{"formula": "ruthenium diarsenide (001) [Pnnm]/SrTa4O11(10-12) [P6_322] interface", "xc": "r2SCAN+rVV10", "work of separation [J/m²]": 1.15, "interface dipole [eV]": 0.33}
{"formula": "germanium dioxide (10-11) [P3_121]/rubidium hydride (110) [Fm-3m] interface", "xc": "r2SCAN+rVV10", "work of separation [J/m²]": 1.35, "interface dipole [eV]": 3.17}